Calculated properties

RPBE gives an isolated Cu adatom at an Ge-alloyed B-type step edge on Cu(111) (Ge in alternate edge sites) (remark: the same calculation in r2SCAN+rVV10 missed its lab check on barriers; the added element's arrangement is assumed) an activation energy for adatom hopping on the upper terrace of 0.102 eV, an Ed for hopping along the lower side of the step edge of 0.343 eV, an interlayer hopping barrier Ea, upper step edge → lower terrace of 0.308 eV, an EES (hopping), descent saddle relative to terrace saddle of 0.399 eV, a push-out barrier for step descent, from the upper edge of 0.087 eV and an ES barrier for descent by exchange, E_saddle(step) − E_saddle(terrace) of 0.177 eV.